Simulation summary

gaseous Pt(CO)2(NMe3), name: dicarbonyl(trimethylamine)platinum | binary-encounter-Bethe (BEB) theory on G0W0 levels//ωB97X-D3(BJ) (remark: not checked against measurements) | total EI cross section (10 eV) 0.918 Å² | total EI cross section (12 eV) 2.25 Å² | total EI cross section (15 eV) 4.38 Å² | total EI cross section (20 eV) 9.51 Å² | total EI cross section (30 eV) 17.2 Å² | total EI cross section (50 eV) 23.7 Å²
gaseous Nb(SiH3)Cl4, name: tetrachloro(silyl)niobium | binary-encounter-Bethe (BEB) theory on G0W0 levels//ωB97X-D3(BJ) (remark: not checked against measurements) | total EI cross section (10 eV) 0.0658 Å² | total EI cross section (12 eV) 0.501 Å² | total EI cross section (15 eV) 3.52 Å² | total EI cross section (20 eV) 9.47 Å² | total EI cross section (30 eV) 16.9 Å² | total EI cross section (50 eV) 22.2 Å²
gaseous AuMe, name: methylgold | binary-encounter-Bethe (BEB) theory on G0W0 levels//ωB97X-D3(BJ) (remark: not checked against measurements) | total EI cross section (10 eV) 0.124 Å² | total EI cross section (12 eV) 0.771 Å² | total EI cross section (15 eV) 2.23 Å² | total EI cross section (20 eV) 4.68 Å² | total EI cross section (30 eV) 7.78 Å² | total EI cross section (50 eV) 10.1 Å²
gaseous nPrSH, name: 1-propanethiol | binary-encounter-Bethe (BEB) theory on G0W0 levels//ωB97X-D3(BJ) (remark: not checked against measurements) | total EI cross section (10 eV) 0.139 Å² | total EI cross section (12 eV) 0.586 Å² | total EI cross section (15 eV) 2.01 Å² | total EI cross section (20 eV) 5.05 Å² | total EI cross section (30 eV) 9.38 Å² | total EI cross section (50 eV) 12.6 Å²
gaseous Me2S, name: dimethyl sulfide | binary-encounter-Bethe (BEB) theory on G0W0 levels//ωB97X-D3(BJ) (remark: not checked against measurements) | total EI cross section (10 eV) 0.275 Å² | total EI cross section (12 eV) 0.785 Å² | total EI cross section (15 eV) 1.86 Å² | total EI cross section (20 eV) 4.29 Å² | total EI cross section (30 eV) 7.67 Å² | total EI cross section (50 eV) 10.2 Å²
gaseous WCl5(NEtMe), name: pentachloro(ethylmethylamido)tungsten | binary-encounter-Bethe (BEB) theory on G0W0 levels//ωB97X-D3(BJ) (remark: not checked against measurements) | total EI cross section (10 eV) 0.00599 Å² | total EI cross section (12 eV) 1.09 Å² | total EI cross section (15 eV) 5.13 Å² | total EI cross section (20 eV) 13.2 Å² | total EI cross section (30 eV) 24.0 Å² | total EI cross section (50 eV) 32.4 Å²
gaseous Nb(NtBu)Cl2, name: (tert-butylimido)dichloroniobium | binary-encounter-Bethe (BEB) theory on G0W0 levels//ωB97X-D3(BJ) (remark: not checked against measurements) | total EI cross section (10 eV) 0.188 Å² | total EI cross section (12 eV) 0.847 Å² | total EI cross section (15 eV) 3.92 Å² | total EI cross section (20 eV) 9.94 Å² | total EI cross section (30 eV) 18.0 Å² | total EI cross section (50 eV) 24.3 Å²
gaseous TiCl2I, name: dichloroiodotitanium | binary-encounter-Bethe (BEB) theory on G0W0 levels//ωB97X-D3(BJ) (remark: not checked against measurements) | total EI cross section (10 eV) 0.0152 Å² | total EI cross section (12 eV) 0.710 Å² | total EI cross section (15 eV) 3.25 Å² | total EI cross section (20 eV) 7.20 Å² | total EI cross section (30 eV) 12.0 Å² | total EI cross section (50 eV) 15.1 Å²
gaseous Te(OH)(OtBu), name: (tert-butoxo)(hydroxo)tellurium | binary-encounter-Bethe (BEB) theory on G0W0 levels//ωB97X-D3(BJ) (remark: not checked against measurements) | total EI cross section (10 eV) 0.579 Å² | total EI cross section (12 eV) 1.35 Å² | total EI cross section (15 eV) 3.45 Å² | total EI cross section (20 eV) 7.93 Å² | total EI cross section (30 eV) 14.3 Å² | total EI cross section (50 eV) 19.5 Å²
gaseous GaMe2(vinyl), name: dimethyl(vinyl)gallium | binary-encounter-Bethe (BEB) theory on G0W0 levels//ωB97X-D3(BJ) (remark: not checked against measurements) | total EI cross section (10 eV) 0.0242 Å² | total EI cross section (12 eV) 0.775 Å² | total EI cross section (15 eV) 2.36 Å² | total EI cross section (20 eV) 5.84 Å² | total EI cross section (30 eV) 10.6 Å² | total EI cross section (50 eV) 14.4 Å²
gaseous AlMeI2, name: diiodo(methyl)aluminium | binary-encounter-Bethe (BEB) theory on G0W0 levels//ωB97X-D3(BJ) (remark: not checked against measurements) | total EI cross section (10 eV) 0.0486 Å² | total EI cross section (12 eV) 1.67 Å² | total EI cross section (15 eV) 4.78 Å² | total EI cross section (20 eV) 9.26 Å² | total EI cross section (30 eV) 14.4 Å² | total EI cross section (50 eV) 17.2 Å²
gaseous InHCl, name: chlorohydridoindium | binary-encounter-Bethe (BEB) theory on G0W0 levels//ωB97X-D3(BJ) (remark: not checked against measurements) | total EI cross section (10 eV) 0.189 Å² | total EI cross section (12 eV) 0.649 Å² | total EI cross section (15 eV) 2.04 Å² | total EI cross section (20 eV) 4.07 Å² | total EI cross section (30 eV) 6.47 Å² | total EI cross section (50 eV) 8.32 Å²